PBEsol gives wurtzite SiGe (space group P63mc) a Debye temperature from elastic wave velocities of 449.4 K.
r2SCAN predicts that Sn5Se7 (tin selenide) (space group P-3m1, #164) (in the unit cell of Sn5Te7) has a DOS within ~0.4 eV of E_F of 0.388 states/eV per atom.
PBEsol predicts that Sr2IrRhZn4 (space group Amm2) has an atomic volume of 20.7 Å^3/atom.
PBEsol gives CoAuAgIn (space group I-4m2) (at 1.5 GPa) a total magnetic moment per atom of 0.00 Bohr magnetons per atom.
PBEsol predicts that Ta2NbWSe8 (tantalum niobium tungsten selenide) (space group Pmm2, #25) (remark: doubtful: it includes the strain energy of another functional's geometry) has a formation enthalpy of -0.75 eV/atom.
rev-vdW-DF2 gives SnAu2H8 (space group P-1) an atomic volume of 11.4 Å^3/atom.
r²SCAN+rVV10 predicts that As4S3 (space group R-3m) (remark: doubtful: the gap is so narrow that the bands may be crossed or inverted) has a calculated direct gap E_g,dir of 0.053 eV.
PBEsol gives FrLiHgSe2 (space group I-4m2) an electron effective mass of 0.10 m₀.
SOGGA11 predicts that the Ti-Ag-Pt-Al compound TiAgPtAl (space group I-4m2, #119) has an atomic volume of 16.1 Å^3/atom.
SevenNet-0 (machine-learned potential) predicts that the V-Zn-Ga compound VZnGa (space group P6_3/mmc, #194) (under an applied pressure of 1.5 GPa) (remark: doubtful: it relaxed to a cell whose proportions differ from the given one's by over 8%) has an atomic volume of 13.9 Å^3/atom.
GFN1-xTB (tight binding) gives ordered Sn0.25Si0.75 (space group P-4m2, #115) an atomic volume of 24.3 Å^3/atom.
PBEsol gives BaNiO2 (barium nickel oxide) (space group Cmcm, #63) (+2.4% equibiaxial strain in (100), other strain components zero) (remark: doubtful) an electron effective mass of 1.36 m₀.